With RPBE//rev-vdW-DF2, we obtain for the elementary step Ta(N(CH₃)₂)_ad → Ta_ad + N(CH₃)₂_ad on silicon-terminated TaSi₂(101̄2) (remark: this method puts whole depositions too far uphill) a reaction energy at infinite separation of the adsorbed species of 1.09 eV.

Calculations on N on O's site in amorphous In-Ga-Zn oxide (In:Ga:Zn = 1:1:4) (at an O site originally bonded to Ga at 1.85 Å, Ga at 1.85 Å, Zn at 1.92 Å) with DD-PBE0 (remark: a learned potential made the glass; not checked against measurements, and a related check on crystals missed; one site in one model) yield a reaction energy for filling the oxygen vacancy with ½N₂ (charge state 0 → -1, Fermi level at the CBM, negative if favorable) of -0.88 eV and a reaction energy for filling the oxygen vacancy with ½N₂ (charge state +2 → -1, Fermi level at the CBM, negative if favorable) of -1.93 eV.

Calculations on the reaction Si-F + H2 → Si-H + HF of one molecule with one Si-F bond in fluorosilicate glass (SiOF) with 7% F (modelled as Si36F8O68) (at one 1.58 Å bond picked as typical, with the attacked Si bonded to F at 1.58, O at 1.60, O at 1.61 and O at 1.61 Å, and the leaving F to 1 Si, before the molecule comes) with r²SCAN+rVV10 (remark: the glass is a bond-switching model) yield a net Bader charge of the silicon atom under attack of 3.28 e and a Bader charge of the leaving fluorine of -0.85 e.

With r²SCAN ΔSCF, we obtain for Zn on Si's site next to Zn on Si's site in diamond cubic Si (space group Fd-3m) (charge -2, atom: Zn with 3 Si at 2.33 Å and 1 Zn at 2.88 Å, part of the defect) (remark: such values missed their lab check, which had only other elements; one k-point can split like atoms by about 0.3 eV) a Zn 2p XPS chemical shift vs. Zn on the Si site (q = -2) of 0.67 eV, a Zn 2p BE shift due to initial-state effects, relative to the Zn-on-Si defect at q = -2 of 0.33 eV and a final-state component of the Zn 2p CLS (vs. Zn_Si with q = -2) of 0.34 eV.

With ωB97M-V/SMD//B3LYP-D4, we obtain for NH₃-assisted hydrolysis of the In–P bond in the InP cluster model In(OH)₂(H₂O)-PH₂ in aqueous solution (3 further explicit waters, etchant at 1 mol/L, an alternative to the lowest path found, a path on which the metal first binds the new group) (remark: this method missed its lab check; the metal has fewer neighbors than in many solids, so may react far more easily than its film; the metal may hold too few waters; ωB97M-V's barriers on metals are below measured ones) a ΔG‡(25 °C, largest rise from reactants or any earlier minimum) of 108.0 kJ mol⁻¹.

With r²SCAN, we obtain for 1/2[11̄0](110) slip in cubic silver (space group Fm3̄m, cubic) a magnitude of the slip vector of 2.903 angstrom.

Calculations on the O-O pair (O_C–O_C) in 4H-silicon carbide (4H polytype, charge -1, spin 1/2, on the hexagonal site of C and the hexagonal site of C, about C1 symmetry, nucleus: C with 4 Si at 1.86 to 1.94 Å, 4.68 Å from the atom with the most spin) with HSE yield a ¹³C isotropic hyperfine parameter a_iso of 31.4 MHz, a b(¹³C) (where A∥ = a + 2b) of 2.16 MHz, a N↑ − N↓ in the atom's Voronoi cell of 0.025 electrons, a PAW-sphere s spin population of the atom of 0.005 electrons and an integrated p spin density inside the atomic PAW sphere of 0.011 electrons.

With r²SCAN + transition-state theory with r²SCAN vibrations, we obtain for orthorhombic lutetium monosilicide (space group Cmcm, orthorhombic) (stoichiometric crystal) (remark: this method missed its lab check on diffusion in compounds; a lower path may exist) an Ea of Lu net-transport diffusivity (not tracer) at 300 °C, ∥ c of 4.40 eV, a base-10 logarithm of the net-transport diffusion coefficient of lutetium along [001], as distinct from its tracer value, in cm²/s at 100 °C of -60.0, a base-10 logarithm of the net-transport diffusion coefficient of lutetium along [001], as distinct from its tracer value, in cm²/s at 300 °C of -39.3, a base-10 logarithm of the net-transport diffusion coefficient of lutetium along [001], as distinct from its tracer value, in cm²/s at 400 °C of -33.6, an Arrhenius pre-exponential term for net Lu transport diffusivity along [001], not tracer diffusivity of 0.2 cm²/s and an activation volume ΔV* of the net-transport diffusion coefficient of Lu along c (not the tracer coefficient) of 1.25 atomic volumes.

With DLPNO-CCSD(T)/CBS//B3LYP-D4 plus ωB97M-V/SMD solvation, we obtain for the SiF₃(CH₂CH₂SiH₃) + H₂O reaction yielding SiH₃(CH₂CH₃) + SiF₃(OH) in water (undissociated molecules at 1 mol/L in pure water, no explicit solvent) (remark: checked against only a few measurements) a ΔG_rxn at 25 °C of -96.0 kJ mol⁻¹.

Calculations on oxygen vacancy (V_O) close to the interface between amorphous Al₂O₃ and amorphous SiO₂ (0.1 Å into the amorphous SiO2 from interface 2, at a site bonded to 1 Al + 1 Si) with HSE (remark: one site in one model) yield a net spin moment, q = +1 of 1 Bohr magnetons, a minimum Si-Al distance across the vacancy (q = +1) of 3.80 angstrom and a largest Hirshfeld-projected spin on any one atom, an Si atom, charge state +1 of 0.67 Bohr magnetons.

With ωB97X-D3(BJ), we obtain for gaseous ZrClBr⁻ (doublet, anion of: bromochlorozirconium) (remark: a ground state's spin is unsure) a Zr partial atomic charge (Hirshfeld) of -0.25 e, a Cl partial atomic charge (Hirshfeld) of -0.37 e, a Br partial atomic charge (Hirshfeld) of -0.38 e, a spin population (Hirshfeld) of the zirconium atom of 0.99, a spin population (Hirshfeld) of the chlorine atom of 0.01 and a spin population (Hirshfeld) of the bromine atom of 0.01.

With r²SCAN+rVV10//rev-vdW-DF2, we obtain for the step in which adsorbed WO₂Cl₂ and adsorbed SiCl₃ react to give adsorbed WO₂Cl and adsorbed SiCl₄ on Si-terminated tetragonal WSi₂(112) (remark: the same calculation in rev-vdW-DF2 missed its lab check; a lower path, on which other bonds change too, may exist; a much lower path may exist; further bonds break past the saddle) an energy barrier measured from the isolated adsorbed reactants of 1.71 eV.

Calculations on cubic germanium (space group Fd3̄m, cubic) (in compression along [110], other stresses relaxed) with r²SCAN yield a lateral strain ε_lat parallel to [001] at 0.8% axial shortening of 0.3 %, a lateral strain ε_lat parallel to [001] at 2% axial shortening of 0.7 %, a lateral strain ε_lat parallel to [001] at 4% axial shortening of 1.3 %, a lateral strain ε_lat parallel to [001] at 6% axial shortening of 1.9 %, a lateral strain ε_lat parallel to [001] at 8% axial shortening of 2.8 % and a lateral strain ε_lat parallel to [001] at 10% axial shortening of 3.5 %.

With HSE, we obtain for an adatom of H on the Se face on free-standing monolayer WSSe (Janus 2H) (remark: the same atoms are lower as another defect; such sites, shapes and spins missed their lab check) an elevation of the hydrogen atom above the sheet's outer plane of atoms with charge 0 of 1.14 angstrom, a net atomic charge of H from Bader analysis, charge state 0 of -0.08 e, a net spin magnetic moment (q = -1) of 0.0 Bohr magnetons, a nearest-neighbor distance of the H atom (to Se) in the -1 charge state of 1.65 angstrom, an elevation of the hydrogen atom above the sheet's outer plane of atoms with charge -1 of 1.19 angstrom and a net atomic charge of H from Bader analysis, charge state -1 of -0.21 e.

Calculations on a free-standing (010) film of 3 cation layers cut from monoclinic (P21/c) HfO2 (bare) with HSE06 on r²SCAN+rVV10 geometries (remark: not checked against measurements; it may have no barrier to the lower form; only metastable) yield a surface energy per unit area (mean of both faces) of 2.14 J m⁻², an energy difference E − Em (m: bulk monoclinic P21/c phase) of 1173.7 meV per cation and a magnitude of the vacuum potential step across the slab of 0.00 eV.

Calculations on an Ag interstitial defect in sapphire (aluminum oxide) (in the growth that favours it most, with chemical potentials relative to the elements of 0 eV for Ag) with r²SCAN with HSE06 band edges (remark: a lower state may be missing; the guest may have taken a host atom's site; an unsure finite-size correction; not checked against measurements) yield a charge-state +4 formation energy (EF at the VB maximum) of -0.01 eV and a charge-state +3 formation energy (EF at the VB maximum) of 0.57 eV.